DFT results

[DFT (r2SCAN)] HgSbP [P3m1], Si replacing P, 1 out of 24: substitution energy E_sub = 0.25 eV
[DFT (r2SCAN)] TaV5W6 [Immm], (0 0 1) slab, t_film = 13.0 Å: work function = 4.84 eV
[r2SCAN+rVV10] Ag3AsS4 [Pmn21], vanadium replacing Ag (site 2 of 2), 1 out of 12: calculated width of the largest electronic gap close to E_F = 0.278 eV, calculated energy gap between occupied and unoccupied states = 0.278 eV
[DFT (r2SCAN)] tetragonal CeNbO4, (0 0 1) slab, t_film = 11.2 Å: total magnetic moment per atom = 0.17 μB/atom
[DFT (r2SCAN)] LaPdHg [P-62m], (10-10) slab, t_film = 20.0 Å: electronic density of states near the Fermi level (within about 0.2 eV) = 0.732 states/eV per atom
[BEEF-vdW] Ta2WMn [Pmma], (0 0 1) slab, t_film = 8.8 Å: calculated E_g = 0.00 eV
[SOGGA] Fe5Ge [P-3m1] (remark: doubtful: it includes the strain energy of another functional's geometry): formation energy per atom = -0.14 eV/atom
[hybrid DFT (HSE06)] Ta2Ru3Al [P4/mmm], (1 0 1) slab, t_film = 5.9 Å: calculated E_g = 0.00 eV